Computed values

When MgInBr$_{2}$Cl (space group P4/mmm, tetragonal) (+3% uniaxial strain along [110]) is calculated with HSE06, the volume is 28.6 Å³ per atom.

When Rb$_{2}$Ag$_{2}$TiSe$_{4}$ (space group C222, orthorhombic) is calculated with rMS-RPBEl, the volume is 31.2 Å³ per atom.